{"formula": "trigonal AuAl3P4", "sg": "P3m1, no. 156", "xc": "GGA-PBEsol", "remark": "without LO-TO splitting", "top optical phonon [cm⁻¹]": 439}
{"formula": "triclinic GaPSSe3", "sg": "P1, no. 1", "case": "+1.5% biaxial strain in the (001) plane, other dimensions held", "xc": "r²SCAN", "static permittivity": 8.6}
{"formula": "rhombohedral Ti3Si4C7", "sg": "R3m, no. 160", "case": "+2% biaxial strain in the (10-10) plane, other dimensions held", "xc": "BEEF-vdW", "energy relative to the unstrained cell [meV/atom]": 12.53, "mean in-plane stress, positive in tension [GPa]": 8.379}
{"formula": "orthorhombic NbZr2C", "sg": "Cmcm, no. 63", "xc": "PET-MAD-S 1.6 (machine-learned potential)", "remark": "without LO-TO splitting", "top optical phonon [cm⁻¹]": 490}
{"formula": "In7N2P4As", "sg": "R3m", "case": "-2.25% uniaxial strain along [11-20]", "xc": "r²SCAN", "energy relative to the unstrained cell [meV/atom]": 3.254, "uniaxial stress, positive in tension [GPa]": -2.058}
{"formula": "tetragonal Mo5Ru3", "sg": "P4/mmm, no. 123", "xc": "MACE-MPA-0 (machine-learned potential)", "energy of formation [eV per atom]": 0.21}
{"formula": "monoclinic ScBiO3", "sg": "Cc, no. 9", "case": "+3% biaxial strain in the (100) plane, other dimensions held", "xc": "r²SCAN", "lowest optical phonon at the zone centre (negative if imaginary) [cm⁻¹]": 53.75, "mean electronic relative permittivity": 5.044, "long-wavelength refractive index (mean over directions)": 2.246}
{"formula": "tetragonal KAlTe2", "sg": "I4/mcm, no. 140", "xc": "PET-OMAD-S+D3(BJ) (machine-learned potential)", "highest zone-centre vibration of the computed cell [cm⁻¹]": 340.4}